DFT results

Compound  Symmetry  System  Functional  Remark  Result
cubic nickel monoaluminide (NiAl)  Pm-3m  aluminum atoms randomly occupying nickel lattice sites, c = 11.8/100 per lattice site, or 24% relative to Ni sites only  DFT-PBEsol  a cell changed shape, which a film might not allow  DOS at EF 0.30 states/(eV atom)
cubic iridium (Ir)  Fm-3m  isolated [110] nanowire with a diameter of 0.45 nm, made, 3 atoms/cell  PBEsol on rescaled r²SCAN geometries  the relaxation wasn't fully converged; functionals differ widely on its moments  DOS at EF 2.44 states/(eV atom)
cubic rhodium (Rh)  Fm-3m  freestanding (111) thin film (t = 0.66 nm), 3 monolayers  PBEsol on rescaled r²SCAN geometries  -  DOS at EF 1.52 states/(eV atom)
cubic molybdenum (Mo)  Im-3m  aluminum atoms randomly occupying molybdenum lattice sites, concentration of 12.0 per 100 host sites  r²SCAN on PBEsol geometries  -  DOS at EF 0.55 states/(eV atom)
cubic aluminum (Al)  Fm-3m  randomly distributed H interstitials, concentration of 2.9 per 100 host sites  r²SCAN on PBEsol geometries  -  DOS at EF 0.38 states/(eV atom)
hexagonal osmium (Os)  P63/mmc  freestanding (11-20) thin film (t = 1.1 nm), 8 monolayers  PBEsol + non-self-consistent spin-orbit coupling on rescaled r²SCAN geometries  the relaxation wasn't fully converged; functionals differ widely on its moments  DOS at EF 1.00 states/(eV atom)
cubic ruthenium aluminide (RuAl)  Pm-3m  freestanding (110) thin film (t = 1.05 nm), slab of 5 atomic layers, ordered F adlayer (7.9 atoms/nm²) on the top surface  DFT-r2SCAN  magnetic here, unlike the bulk, perhaps spuriously; functionals differ widely on its moments  density of states at the Fermi energy per conductor atom 0.798 states/(eV atom)
orthorhombic platinum silicide (PtSi)  Pnma  disorder due to antisite defects, long-range order parameter S = 0.50, with 1 fully ordered and 0 fully disordered  DFT-PBEsol  the perfect host distorts too; the lattice partly rebuilt itself on relaxing; a cell changed shape, which a film might not allow; not fully relaxed  DOS at EF 0.31 states/(eV atom); E − E_perfect per atom 0.244 eV/atom